Compound  Space group  System  Functional  Solution energy of Li on the Co site [eV]  ΔH_sol(Li on Co site) at saturation [eV]  Change in supercell volume on replacing one cobalt atom with lithium [Å3]
hexagonal CoN3Nb2  P-62m, no. 189  Li at infinite dilution  r2SCAN  -0.99  1.17  0.2